## cubic diamond (Fd-3m) with 1.56% substitution of C by Bi (dopant density 2.8×10²¹ cm⁻³), neutral dopants in a periodic supercell, undoped r2SCAN lattice parameters, without SOC
HSE06 on r2SCAN geometries results
remark: not checked against measurements
ΔE of the lowest split CBM level (doped minus undoped): -0.367 eV
spectral weight of the lowest CBM-derived level: 38 %
shift of the second-lowest split CBM level upon doping: -0.231 eV
unfolding weight of the second CBM sublevel in order of increasing energy: 46 %
energy shift upon doping of the third-lowest level of the split conduction band minimum: 0.298 eV
spectral weight of the third-lowest level into which the conduction band edge splits: 7 %

## S-doped Si3Ge (P-4m2, 6.25% of Ge sites substituted, 7.5×10²⁰ cm⁻³), ordered alloy supercell, periodic charge-neutral doping, pristine r2SCAN lattice constants, SOC not included
DFT-r2SCAN results
remark: not checked against measurements; its carriers are neither clearly free nor bound; the conduction band edge is ill-defined
ΔE of the lowest split CBM level (doped minus undoped): -0.302 eV
spectral weight of the lowest CBM-derived level: 71 %
shift of the second-lowest split CBM level upon doping: 0.218 eV
unfolding weight of the second CBM sublevel in order of increasing energy: 19 %